DFT results

With GGA-PBE, we obtain for an orthorhombic RePtS2Te2(110) slab in Imm2 (15.3 Å film) a work function of 4.98 eV. Calculations on a sheet of BiVS2Se2 in Pm (1 layer) with vdW-DF-C09 yield a work function of 5.52 eV. With GGA-PBE, we obtain for an orthorhombic HfTiGe2Si2(110) slab in F222 (4.3 Å film) a work function of 4.35 eV. Calculations on an orthorhombic CGeSi4(100) slab in Imm2 (7.2 Å film) with GGA-PBEsol yield a work function of 4.82 eV.